| compound | symmetry | case | method | remark | result |
|---|---|---|---|---|---|
| bare Ti(0001) | - | N atom (in C2H6N; bonded to 2 C, and to 2 Ti of the surface) of reacted SiMe2(NMe2)2 (split into C4H10NSi (on Ti), 2 × H (on Ti) and C2H6N (on Ti)), coverage 0.84 per nm² | r2SCAN on r2SCAN+rVV10 geometries | other products may be lower | Bader charge of N (ground state) -1.32 e; Bader charge of N (with the core hole, counting its charge) -1.24 e; adsorbate's gain of Bader electrons with the core hole (which overstates the charge transfer) 0.59 |
| pristine copper (111) substrate | - | N atom (in C2H6N; bonded to 2 C, and to 2 Cu of the surface; one of 2 alike) of the adsorbed product of the step Ti(NMe2)3* → Ti(NMe2)2* + NMe2* (earlier: Ti(NMe2)4 dissociates at its bond to NMe2), adsorbed at a surface density of 1.14 × 10¹⁴ per cm² | r2SCAN on r2SCAN+rVV10 geometries | the product may have lower forms | Bader charge of N (ground state) -1.17 e; Bader charge of N (with the core hole, counting its charge) -1.16 e; adsorbate's gain of Bader electrons with the core hole (which overstates the charge transfer) 0.69 |
| aluminum nitride | - | zirconium–germanium complex (ZrAl–GeAl), q = 0 | r2SCAN meta-GGA | - | Bader charge of N (one atom 5.7 Å from the defect's centre) -2.40 e |
| clean Ge(100)-p(2×2) with buckled dimers | - | N atom (bonded to 2 C and Sn, and to Ge of the surface; one of 2 alike) of intact adsorbed Sn(NMe2)4, adsorbed at a surface density of 0.78 × 10¹⁴ per cm² | r2SCAN on r2SCAN+rVV10 geometries | at best metastable, as a reacted form is lower; less sure, as electrons probably drifted into a level that the hole pulls down | Bader charge of N (with the core hole, counting its charge) -1.20 e; adsorbate's gain of Bader electrons with the core hole (which overstates the charge transfer) 0.50 |
| gallium nitride | - | vacancy–beryllium complex (VN–BeGa), q = 0 | r2SCAN meta-GGA | the vacancy's electrons may be shared out unevenly | Bader charge of N (mean over 3 atoms 2.2 Å from the defect's centre) -1.80 e; Bader charge of Ga (mean over 3 atoms 2.5 Å from the defect's centre) 1.21 e; Bader charge of N (one atom 3.3 Å from the defect's centre) -1.60 e; Bader charge of N (mean over 4 atoms 3.4 Å from the defect's centre) -1.60 e; Bader charge of Ga (mean over 3 atoms 3.8 Å from the defect's centre) 1.60 e; Bader charge of N (one atom 4.0 Å from the defect's centre) -1.62 e |
| pristine iridium (111) substrate | - | N atom (in a molecule with no bond to the surface; bonded to 2 C and Si) of intact adsorbed SiH3(NiPr2), adsorbed at a surface density of 0.98 × 10¹⁴ per cm² | r2SCAN on r2SCAN+rVV10 geometries | at best metastable, as a reacted form is lower | Bader charge of N (ground state) -1.53 e; Bader charge of N (with the core hole, counting its charge) -1.35 e; adsorbate's gain of Bader electrons with the core hole (which overstates the charge transfer) 0.30 |
| bare β-Si₃N₄ (0001) surface | - | N atom (bonded to 2 C and Ti) of intact adsorbed Ti(NMe2)4, adsorbed at a surface density of 0.67 × 10¹⁴ per cm² | r2SCAN on r2SCAN+rVV10 geometries | the surface is metastable, as it has a lower form; at best metastable, as a reacted form is lower; less sure, as electrons probably drifted into a level that the hole pulls down | Bader charge of N (with the core hole, counting its charge) -1.18 e; adsorbate's gain of Bader electrons with the core hole (which overstates the charge transfer) 0.34 |
| bare Ta(110) | - | N atom (bonded to 2 C and Hf, and to Ta of the surface; one of 2 alike) of intact adsorbed HfCp(NMe2)3, coverage 0.81 per nm² | r2SCAN on r2SCAN+rVV10 geometries | partly dissociated, with a bond stretched by over 18% | Bader charge of N (ground state) -1.31 e; Bader charge of N (with the core hole, counting its charge) -1.22 e; adsorbate's gain of Bader electrons with the core hole (which overstates the charge transfer) 0.65; range of the initial-state N 1s shifts over the like atoms (highest less lowest) 0.18 eV |
| Si(100)-(2×1), with one NH2 and one H on each dimer, and every NH2 on the same side of the row | - | N atom (in N2, which has no bond to the surface; bonded to N; one of 2 alike) of reacted N2O (split into N2 (with no bond to the surface) and O (on Si)), coverage 0.85 per nm² | r2SCAN on r2SCAN+rVV10 geometries | other products may be lower | Bader charge of N (ground state) -0.06 e |
| pristine ruthenium (0001) substrate | - | N atom (bonded to C and W, and to Ru of the surface) of intact adsorbed W(NtBu)2(NMe2)2, adsorbed at a surface density of 0.63 × 10¹⁴ per cm² | r2SCAN on r2SCAN+rVV10 geometries | partly dissociated, with a bond stretched by over 18%; at best metastable, as a reacted form is lower | Bader charge of N (ground state) -1.14 e; Bader charge of N (with the core hole, counting its charge) -1.14 e; adsorbate's gain of Bader electrons with the core hole (which overstates the charge transfer) 0.86 |
| bare InAs(110) | - | N atom (in H3N2; bonded to 2 H and N, and to In of the surface) of the adsorbed product of the step N2H4 → NHNH2* + H* (N2H4 dissociates at a bond to H), coverage 0.64 per nm² | r2SCAN on r2SCAN+rVV10 geometries | the product may have lower forms | Bader charge of N (ground state) -0.87 e; Bader charge of N (with the core hole, counting its charge) -1.00 e; adsorbate's gain of Bader electrons with the core hole (which overstates the charge transfer) 0.40 |
| bare Al(111) | - | N atom (bonded to 2 C and Zr; one of 2 alike) of intact adsorbed Zr(NMe2)4, coverage 0.91 per nm² | r2SCAN on r2SCAN+rVV10 geometries | the hole is probably overscreened in this small cell; a charge-transfer final state, so the main line may lie higher | Bader charge of N (with the core hole, counting its charge) -1.19 e; adsorbate's gain of Bader electrons with the core hole (which overstates the charge transfer) 0.72 |
| 4H-silicon carbide | - | nitrogen–nitrogen complex (Nᵢ–Nᵢ), 4H polytype, charge -2, on the C site with 4 Si at 1.88 to 1.90 Å, atom: N with 1 C at 1.44 Å and 3 Si at 1.81 to 1.85 Å, part of the defect | r2SCAN meta-GGA | - | Bader charge of N (ground state) -1.93 e |
| bare C54-TiSi2(001) | - | N atom (bonded to 2 C and Ti, and to Ti of the surface; one of 2 alike) of intact adsorbed Ti(NMe2)4, coverage 0.64 per nm² | r2SCAN on r2SCAN+rVV10 geometries | the thin slab distorts; the surface is metastable, as it has a lower form; partly dissociated, with a bond stretched by over 18% | Bader charge of N (ground state) -1.26 e; Bader charge of N (with the core hole, counting its charge) -1.21 e; adsorbate's gain of Bader electrons with the core hole (which overstates the charge transfer) 0.60 |
| sinoite (disilicon dinitride oxide) | - | phosphorus–phosphorus complex (PSi–PSi), charge -2, atom: N with 1 P at 1.53 Å and 1 Si at 1.65 Å, 1.5 Å from the defect | r2SCAN meta-GGA | - | Bader charge of N (ground state) -2.13 e; change in the Bader charge of N (from the perfect crystal) 0.18 e |
| zinc-blende ZnS(110) with one H₂S per top-layer Zn, one third dissociated to SH + H | - | N atom (in C6H7N; bonded to 2 H and C, and to Zn of the surface; donating an H bond to S) of reacted aniline (bonded to the surface, from which H2S came loose), adsorbed at a surface density of 0.82 × 10¹⁴ per cm² | r2SCAN on r2SCAN+rVV10 geometries | the surface is metastable, as it has a lower form; other products may be lower | Bader charge of N (ground state) -1.29 e; Bader charge of N (with the core hole, counting its charge) -1.31 e; adsorbate's gain of Bader electrons with the core hole (which overstates the charge transfer) 0.24 |
| (0001)-oriented wurtzite-phase ZnO, surface-hydroxylated to 5.6 bridging OH groups/nm² | - | N atom (bonded to 2 C and Hf, and to Zn of the surface) of intact adsorbed HfCp(NMe2)3, adsorbed at a surface density of 0.92 × 10¹⁴ per cm² | r2SCAN on r2SCAN+rVV10 geometries | the slab has an unscreened polarization field; partly dissociated, with a bond stretched by over 18%; a bond of the surface opens | Bader charge of N (ground state) -1.23 e; Bader charge of N (with the core hole, counting its charge) -1.19 e; adsorbate's gain of Bader electrons with the core hole (which overstates the charge transfer) 0.23 |
| TiN(001)/monoclinic ZrO₂(010)/TiN(001) capacitor with excess oxygen (5.5 atoms/nm²) | - | N atom (bonded to 6 Ti at 2.09 to 2.14 Å; 3.1 Å from the defect's centre; 4.3 Å into the electrode from the electrode's outer plane) at an N vacancy (4.3 Å into the electrode from the electrode's outer plane) in a stack | r2SCAN meta-GGA | one small model of the interface | Bader charge of N (ground state) -1.87 e |
| hydroxylated monoclinic ZrO2(001), with 7.5 bridging OH per nm² | - | N atom (in C12H29N3Ta; bonded to C and Ta) of the adsorbed product of the step O-H* + Ta(NtBu)(NEt2)3 → O-Ta(NtBu)(NEt2)2* + HNEt2, coverage 0.93 per nm² | r2SCAN on r2SCAN+rVV10 geometries | the product may have lower forms | Bader charge of N (ground state) -1.23 e; Bader charge of N (with the core hole, counting its charge) -1.12 e; adsorbate's gain of Bader electrons with the core hole (which overstates the charge transfer) 0.21 |
| bare Si0.5Ge0.5(100), with buckled dimers (p(2×2)) | - | N atom (in N2, which has no bond to the surface; bonded to N; one of 2 alike) of reacted N2O (split into N2 (with no bond to the surface) and O (on Si)), coverage 0.82 per nm² | r2SCAN on r2SCAN+rVV10 geometries | one random arrangement of the alloy; other products may be lower | Bader charge of N (ground state) -0.05 e |
| clean (010)-oriented NiSi surface (Pnma convention, b shorter than a and c) | - | N atom (bonded to H, C and Si) of intact adsorbed SiH2(NHtBu)2, adsorbed at a surface density of 0.44 × 10¹⁴ per cm² | r2SCAN on r2SCAN+rVV10 geometries | the thin slab distorts; the surface is metastable, as it has a lower form | Bader charge of N (ground state) -1.61 e; Bader charge of N (with the core hole, counting its charge) -1.39 e; adsorbate's gain of Bader electrons with the core hole (which overstates the charge transfer) 0.51 |
| pristine palladium (111) substrate | - | N atom (in C6H18N3Ti; bonded to 2 C and Ti) of the adsorbed product of the step Ti(NMe2)4 → Ti(NMe2)3* + NMe2*, adsorbed at a surface density of 0.95 × 10¹⁴ per cm² | r2SCAN on r2SCAN+rVV10 geometries | the product may have lower forms | Bader charge of N (ground state) -1.25 e; Bader charge of N (with the core hole, counting its charge) -1.18 e; adsorbate's gain of Bader electrons with the core hole (which overstates the charge transfer) 0.73 |
| NH-terminated TiN(111) (1 ML of NH on the sites of the next N layer) | - | surface N atom (bonded to H and Ti, and to N of the adsorbate; 1.1 Å above the adsorbate-free surface's top heavy atom) beside adsorbed atomic N, adsorbed at a surface density of 1.08 × 10¹⁴ per cm² | r2SCAN on r2SCAN+rVV10 geometries | an idealized termination; a bond of the surface opens | Bader charge of N (ground state) -0.68 e; Bader charge of N (with the core hole, counting its charge) -0.84 e |
| BN | F-43m | C on B's site next to Si on B's site, charge 0, atom: N with 1 C at 1.53 Å, 2 B at 1.53 Å and 1 Si at 1.70 Å, 1.5 Å from the defect | r2SCAN meta-GGA | - | Bader charge of N (ground state) -1.88 e; change in the Bader charge of N (from the perfect crystal) 0.31 e |
| F-covered α-cristobalite SiO₂(101) (F coverage = 4.9 nm⁻²) | - | N atom (bonded to 2 C and Zr, and to Si of the surface) of intact adsorbed Zr(NMe2)4, adsorbed at a surface density of 0.61 × 10¹⁴ per cm² | r2SCAN on r2SCAN+rVV10 geometries | at best metastable, as a reacted form is lower | Bader charge of N (ground state) -1.47 e; Bader charge of N (with the core hole, counting its charge) -1.31 e; adsorbate's gain of Bader electrons with the core hole (which overstates the charge transfer) 0.15 |
| α-Al₂O₃(0001) after hydroxylation, with 5.1 OH/nm² in terminal and 5.1 OH/nm² in bridging positions | - | N atom (in C6H8N, which has no bond to the surface; bonded to 3 H and C; donating 3 H bonds to O) of reacted aniline (turned into C6H8N (with H from the slab, with no bond to the surface)), adsorbed at a surface density of 0.73 × 10¹⁴ per cm² | r2SCAN on r2SCAN+rVV10 geometries | other products may be lower | Bader charge of N (ground state) -1.31 e; Bader charge of N (with the core hole, counting its charge) -1.31 e; adsorbate's gain of Bader electrons with the core hole (which overstates the charge transfer) 0.17 |
| pristine cobalt (0001) substrate | - | N atom (in C6H18N3Ti; bonded to 2 C and Ti, and to Co of the surface) of the adsorbed product of the step Ti(NMe2)4 → Ti(NMe2)3* + NMe2*, adsorbed at a surface density of 1.19 × 10¹⁴ per cm² | r2SCAN on r2SCAN+rVV10 geometries | the product may have lower forms | Bader charge of N (ground state) -1.21 e; Bader charge of N (with the core hole, counting its charge) -1.19 e; adsorbate's gain of Bader electrons with the core hole (which overstates the charge transfer) 0.68 |
| 2H-tungsten disulfide | - | niobium–nitrogen complex (NbW–NS), 2H polytype, at the measured lattice, charge 0, atom: N with 2 W at 2.00 Å and 1 Nb at 2.03 Å, part of the defect | r2SCAN meta-GGA | - | Bader charge of N (ground state) -1.21 e |
| titanium diboride | P6/mmm | nitrogen interstitial (Nᵢ), other low-energy N position, 2 B + 3 Ti coordination, distance to nearest ideal B site 1.61 Å | r2SCAN meta-GGA | - | Bader charge of N -1.92 e; Bader volume of N 8.4 Å³ |
| o-Hf₀.₅Zr₀.₅O₂ layer with TiN(111) contacts on both sides and a surplus of 5.6 O atoms per nm² | - | added N atom (bonded to 3 Ti at 2.08 to 2.12 Å and 1 Zr at 2.10 Å; 1.3 Å outside the electrode's outer plane that the polarization points away from) at N on O's site (1.3 Å outside the electrode's outer plane that the polarization points away from) in a stack | r2SCAN meta-GGA | one small model of the interface; the oxide has a head-to-head domain wall | Bader charge of N (ground state) -1.74 e |
| pristine nickel (111) substrate | - | N atom (in H3N2; bonded to 2 H and N, and to Ni of the surface) of the adsorbed product of the step N2H4 → NHNH2* + H* (N2H4 dissociates at a bond to H), adsorbed at a surface density of 1.20 × 10¹⁴ per cm² | r2SCAN on r2SCAN+rVV10 geometries | the product may have lower forms | Bader charge of N (ground state) -0.82 e; Bader charge of N (with the core hole, counting its charge) -0.97 e; adsorbate's gain of Bader electrons with the core hole (which overstates the charge transfer) 0.59 |
| uncovered, distorted (100) face of TaN in its cubic phase | - | surface N atom (bonded to 4 Ta, and to Si of the adsorbate; 0.3 Å above the adsorbate-free surface's top heavy atom) beside intact adsorbed Si2Cl6, adsorbed at a surface density of 0.65 × 10¹⁴ per cm² | r2SCAN on r2SCAN+rVV10 geometries | the thin slab distorts; the surface is metastable, as it has a lower form; partly dissociated, with a bond stretched by over 18% | Bader charge of N (ground state) -1.86 e; Bader charge of N (with the core hole, counting its charge) -1.53 e |